DFT results

compound & symmetry & method & remark & result \\
\hline
ordered In0.75Ga0.25P0.5As0.5 & C2, No. 5 & revTPSS & doubtful: it includes the strain energy of another functional's geometry & energy relative to the Amm2 order -1.023 meV/atom \\
Co6Ru intermetallic & C2/m, No. 12 & MACE-MPA-0 (machine-learned potential) & - & lowest optical phonon at the zone centre (negative if imaginary) 115.1 cm⁻¹ \\
palladium germanide (Pd2Ge) & P6_3/mmc, No. 194 & r²SCAN & - & volume 15.0 Å³/atom \\
Ta2Mo3 intermetallic & I4/mmm, No. 139 & HSE & - & formation energy -0.21 eV/atom \\